DFT results

| Crystal | Space group | Functional | DOS within ~0.2 eV of EF [states/eV per atom] |
|---|---|---|---|
| Ta₄Al₂CN | P-3m1, trigonal | HSE06 | 0.219 |